## Zr4CoPt (space group P4/mcc)
DFT-PBEsol results
cell volume per atom: 18.7 Å³ per atom

## Pt-Ag-Ga compound Pt2AgGa (space group Fmmm, #69)
DFT-PBEsol results
cell volume per atom: 15.1 Å³ per atom

## In2Al3GaP3As3 (space group P1, #1)
DFT-PBEsol results
cell volume per atom: 23.2 Å³ per atom

## CaMgIn (space group Pnma)
DFT-r2SCAN results
cell volume per atom: 27.5 Å³ per atom

## strontium uranium oxide (SrUO4) (space group R-3m, #166)
r2SCAN+D3(BJ)-ATM results
cell volume per atom: 13.6 Å³ per atom

## Ta-Mn-Ru-Ga compound TaMnRuGa (space group F-43m, #216)
PET-OMat-S (machine-learned potential) results
cell volume per atom: 14.3 Å³ per atom

## La4Cs4SeS3Te4 (space group R3m)
SG4 results
cell volume per atom: 36.6 Å³ per atom

## Nb2Rh5Pt5 (space group C2/m)
DFT-r2SCAN results
cell volume per atom: 14.9 Å³ per atom

## Ti-Ru-Al compound Ti2Ru3Al (space group P4/mmm, #123)
DFT-PBEsol results
cell volume per atom: 13.8 Å³ per atom

## strontium rhodium oxide (SrRhO4) (space group C2/c, #15)
MACE-MPA-0 (machine-learned potential) results
cell volume per atom: 15.4 Å³ per atom

## Co-Pt-Cu compound Co2Pt3Cu (space group P4/mmm, #123)
EAM (force field) results
cell volume per atom: 12.9 Å³ per atom

## scandium hafnium tin carbide (Sc3HfSn2C2) (space group P3m1, #156)
PET-MAD-S 1.6 (machine-learned potential) results
cell volume per atom: 17.9 Å³ per atom

## ordered Si0.5Ge0.25Sn0.25 (space group P2/m, #10)
GFN1-xTB (tight binding) results
cell volume per atom: 24.6 Å³ per atom

## Li-V-Os-Pb compound LiVOsPb (space group F-43m, #216)
DFT-HSE06 results
cell volume per atom: 15.3 Å³ per atom

## calcium copper indium silicide (Ca3CuIn3Si2) (space group P-62m, #189)
DFT-PBEsol results
cell volume per atom: 21.8 Å³ per atom

## Sc-Pd-Cu-Sn compound ScPdCuSn (space group F-43m, #216)
DFT-PBEsol results
cell volume per atom: 16.5 Å³ per atom

## HfFe2Al (space group Immm)
DFT-HSE06 results
remark: doubtful: the cell isn't fully relaxed
cell volume per atom: 13.7 Å³ per atom

## FeSi-type PtAl
DFT-HSE06 results
cell volume per atom: 14.5 Å³ per atom

## Sc6Fe3Zn3B2C (space group C2/m, #12)
DFT-r2SCAN results
cell volume per atom: 15.9 Å³ per atom

## Hg3CdSeSTe2 (space group Pm)
DFT-PBEsol results
cell volume per atom: 30.7 Å³ per atom

## CoNi3Cu2 (space group P3m1)
DFT-PBEsol results
cell volume per atom: 10.7 Å³ per atom

## hafnium zirconium tin sulfide (Hf2ZrSnS8) (space group C2/m, #12)
r2SCAN+rVV10 results
cell volume per atom: 23.1 Å³ per atom

## ZnInPS (space group R3m, #160)
DFT-r2SCAN results
cell volume per atom: 22.9 Å³ per atom

## Bi3As5Te6 (space group Pm, #6)
MACE-MPA-0 (machine-learned potential) results
cell volume per atom: 30.5 Å³ per atom